Computed values

PET-OMAD-S (machine-learned potential) predicts that RhPdAs in P6̄2m, no. 189 has a shear modulus (Hill average) of 48.70 GPa, a Young's modulus (Hill average) of 134.3 GPa, an elastic constant C11 of 263.5 GPa, an elastic constant C12 of 177.5 GPa, an elastic constant C13 of 153.5 GPa and an elastic constant C33 of 202.9 GPa.
EAM (force field) predicts that Pd5Pt in P-62m has a shear modulus (Hill average) of 56.30 GPa, a Young's modulus (Hill average) of 153.8 GPa, an elastic constant C11 of 293.4 GPa, an elastic constant C12 of 170.2 GPa, an elastic constant C13 of 127.0 GPa and an elastic constant C33 of 294.8 GPa.
Stillinger-Weber (force field) predicts that ordered HgTe₀.₅S₀.₂₅Se₀.₂₅ in Cm, no. 8 has a shear modulus (Hill average) of 15.33 GPa, a Young's modulus (Hill average) of 41.61 GPa, a Poisson's ratio (Hill average) of 0.357, a longitudinal speed of sound in a polycrystal of 2.916 km/s, a transverse speed of sound in a polycrystal of 1.375 km/s and an elastic Debye temperature of 148.4 K.
PET-OMat-S (machine-learned potential) gives CoCu7 in Fm-3m (remark: not the ground state) a shear modulus (Hill average) of 52.74 GPa, a Young's modulus (Hill average) of 141.3 GPa, an elastic constant C11 of 182.5 GPa, an elastic constant C12 of 129.2 GPa, an elastic constant C44 of 83.09 GPa and a Poisson's ratio (Hill average) of 0.340.
Stillinger-Weber (force field) gives Cd3Hg2S5 in Imm2 a shear modulus (Hill average) of 33.81 GPa, a Young's modulus (Hill average) of 86.24 GPa, a Poisson's ratio (Hill average) of 0.275, a longitudinal speed of sound in a polycrystal of 4.269 km/s, a transverse speed of sound in a polycrystal of 2.378 km/s and an elastic Debye temperature of 269.8 K.
PET-OMat-S (machine-learned potential) gives RuBi₂ in Fm3̄m, no. 225 a shear modulus (Hill average) of 25.09 GPa, a Young's modulus (Hill average) of 68.51 GPa, an energy relative to the C2/m structure of 112.4 meV/atom, a Poisson's ratio (Hill average) of 0.365, a longitudinal speed of sound in a polycrystal of 3.204 km/s and a transverse speed of sound in a polycrystal of 1.477 km/s.
MACE-MPA-0 (machine-learned potential) predicts that CsGeSbI₆ in P312, no. 149 has a shear modulus (Hill average) of 2.98 GPa, a Young's modulus (Hill average) of 8.01 GPa, an elastic constant C11 of 14.26 GPa, an elastic constant C12 of 7.68 GPa, an elastic constant C13 of 5.94 GPa and an elastic constant C33 of 10.13 GPa.
GGA-PBEsol gives Sc₂Ru₃Co in R3̄m, no. 166 a shear modulus (Hill average) of 59.92 GPa, a Young's modulus (Hill average) of 163.2 GPa, an elastic constant C11 of 293.4 GPa, an elastic constant C12 of 178.8 GPa, an elastic constant C13 of 130.8 GPa and an elastic constant C33 of 309.8 GPa.
PET-MAD-S 1.6 (machine-learned potential) predicts that WTa₂Al₈ in C2/m, no. 12 has a shear modulus (Hill average) of 95.07 GPa, a Young's modulus (Hill average) of 231.2 GPa, a Poisson's ratio (Hill average) of 0.216, a longitudinal speed of sound in a polycrystal of 5.933 km/s, a transverse speed of sound in a polycrystal of 3.572 km/s and an elastic Debye temperature of 472.4 K.
PET-MAD-S 1.6 (machine-learned potential) gives ordered Ga₀.₈₇₅Al₀.₁₂₅As₀.₂₅Sb₀.₇₅ in R3m, no. 160 a shear modulus (Hill average) of 31.76 GPa, a Young's modulus (Hill average) of 79.31 GPa, an elastic constant C11 of 98.98 GPa, an elastic constant C12 of 31.85 GPa, an elastic constant C13 of 25.22 GPa and an elastic constant C33 of 111.0 GPa.
SevenNet-0 (machine-learned potential) gives ordered MnNi₂Si₀.₅Ge₀.₅ in P4/mmm, no. 123 a shear modulus (Hill average) of 35.74 GPa, a Young's modulus (Hill average) of 99.08 GPa, an elastic constant C11 of 183.4 GPa, an elastic constant C12 of 109.5 GPa, an elastic constant C13 of 135.3 GPa and an elastic constant C33 of 183.8 GPa.
MACE-MPA-0 (machine-learned potential) gives NaSrGeNbO₆ in F4̄3m, no. 216 a shear modulus (Hill average) of 107.6 GPa, a Young's modulus (Hill average) of 267.5 GPa, an elastic constant C11 of 318.2 GPa, an elastic constant C12 of 100.5 GPa, an elastic constant C44 of 106.8 GPa and a Poisson's ratio (Hill average) of 0.242.
PET-MAD-S 1.6 (machine-learned potential) predicts that Cu₂ZnTiS₄ in I4̄, no. 82 has a shear modulus (Hill average) of 21.94 GPa, a Young's modulus (Hill average) of 60.43 GPa, an elastic constant C11 of 99.58 GPa, an elastic constant C12 of 71.87 GPa, an elastic constant C13 of 73.64 GPa and an elastic constant C33 of 100.7 GPa.
MACE-MPA-0 (machine-learned potential) predicts that K5CoSeO2 in P4/mmm has a shear modulus (Hill average) of 8.56 GPa, a Young's modulus (Hill average) of 22.50 GPa, an elastic constant C11 of 34.73 GPa, an elastic constant C12 of 4.60 GPa, an elastic constant C13 of 13.14 GPa and an elastic constant C33 of 61.36 GPa.
SevenNet-0 (machine-learned potential) gives Sc₄HfTaCo₆ in I4/mmm, no. 139 a shear modulus (Hill average) of 26.34 GPa, a Young's modulus (Hill average) of 74.04 GPa, an elastic constant C11 of 177.3 GPa, an elastic constant C12 of 109.5 GPa, an elastic constant C13 of 110.1 GPa and an elastic constant C33 of 159.8 GPa.
PET-OMAD-S (machine-learned potential) predicts that ordered Cd₀.₃₇₅Zn₀.₆₂₅S₀.₇₅Te₀.₂₅ in P3m1, no. 156 has a shear modulus (Hill average) of 17.38 GPa, a Young's modulus (Hill average) of 47.57 GPa, an elastic constant C11 of 89.09 GPa, an elastic constant C12 of 46.61 GPa, an elastic constant C13 of 41.42 GPa and an elastic constant C33 of 107.8 GPa.